First-principles data

compound, space group, system, functional, remark, ionization potential [eV]
silver cadmium indium selenide (AgCdInSe3), No. 8, "(010) slab, 8.5 Å thick film", HSE06, -, 6.12
Ba2CaB2S6(100) surface, No. 12, 14.9 Å thick film, PBEsol, -, 4.24
Sr2CuGaO3S, P4/nmm, "(100) surface, 7.7 Å film", r2SCAN+D4, -, 3.37
Ag2ClBr(100) surface, No. 42, 5.6 Å thick film, N12-SX, -, 6.55
SrInAlTe4, P4/nbm, "(100) surface, 8.2 Å film", r2SCAN, -, 5.85
Mg2Cd3SeTe4, R3m, "(11-20) surface, 6.8 Å film", HSE12, -, 6.15
ScOCl, Pmmn, "sheet, 1 layer", HSE06+D3, -, 9.33
LuVO3, Pnma, "(100) surface, 11.1 Å film", HSEsol, doubtful: this k-mesh is coarse for a metal, 4.90
CaC4O4(110) surface, No. 141, 4.9 Å thick film, TASK, -, 7.12
GeTe, -, "Se_Te defect in a sheet, 25% Se-doped", HSE06, doubtful, 5.90
magnesium cadmium zinc sulfide (MgCd2ZnS4), No. 160, "(11-20) slab, 10.0 Å thick film", r2SCAN, -, 6.32
Sc2Se2Te(100) surface, No. 71, 7.8 Å thick film, HSEsol, -, 5.35
CaLa2ZrO6, P21/c, "(010) surface, 9.0 Å film", r2SCAN, -, 5.52
magnesium mercury selenide (MgHg2Se3), No. 44, "(010) slab, 12.9 Å thick film", r2SCAN, -, 6.02
calcium chromium niobium oxide (Ca2CrNbO6), No. 14, "(010) slab, 8.2 Å thick film", r2SCAN+rVV10, not the ground state, 4.76
LaH2I, No. 164, "two-dimensional (2D) nanosheet, layer count 1", rVV10, -, 6.24
AgInP2Se6, P-31c, "sheet, 2 layers", mBEEF, -, 5.90
scandium indium gallium nitride (ScIn2GaN4), No. 12, "(010) slab, 6.4 Å thick film", r2SCAN, -, 4.71
Mg2NF(001) surface, No. 141, 7.5 Å thick film, MS-B86bl, -, 3.85
SrBeAsH(11-20) surface, No. 156, 4.0 Å thick film, PBEsol+D3(BJ), -, 4.20
In2HfSiO7(010) surface, No. 8, 4.4 Å thick film, HISS, -, 7.81
Cs2WO2F4(010) surface, No. 12, 12.3 Å thick film, MS0, -, 5.87
thorium zirconium titanium oxide (ThZrTiO6), No. 8, "(010) slab, 7.8 Å thick film", r2SCAN+rVV10, -, 6.41
In4P3As(11-20) surface, No. 156, 10.5 Å thick film, PBEsol, -, 5.23
CaWO4, P2/c, "(010) surface, 5.8 Å film", PBEsol, -, 7.56
Pb2Sn2SeTe3, R-3m, "(10-10) surface, 6.4 Å film", PBEsol, -, 4.49
BaH4O2Br2(001) surface, No. 15, 3.8 Å thick film, PBEsol, -, 6.10
rubidium thallium sulfide (RbTlS), No. 12, "(110) slab, 8.4 Å thick film", HSE06, -, 3.81
SrCaMgAsSb, Cmc21, "(100) surface, 9.0 Å film", HISS, -, 4.11
Sn2Pt2SSe7, Cm, "sheet, 2 layers", TASK, doubtful, 5.94
barium molybdenum fluoride (BaMoF6), No. 166, "(11-20) slab, 3.7 Å thick film", r2SCAN+D3(BJ)-ATM, -, 5.45
indium gallium aluminum nitride (InGa2Al2N5), No. 107, "(110) slab, 6.4 Å thick film", LDA, -, 4.72